First-principles data

Compound  Space group  Theory  Result
BaAg2MnV2O8  P-3, no. 147  r2SCAN+U  nearest neighbours (V–O) 1.68 Å; nearest neighbours (Mn–O) 2.14 Å; nearest neighbours (Ag–O) 2.32 Å; nearest neighbours (Ba–O) 2.86 Å
strontium monogermanide  Pnma, no. 62  r2SCAN  nearest neighbours (Ge–Ge) 2.62 Å; nearest neighbours (Sr–Ge) 3.27 Å